Task: estimate the r²SCANh result for rhombohedral Cu5Y18LiSi6S42 (R3).
Answer: net magnetic moment 0.00 μB/atom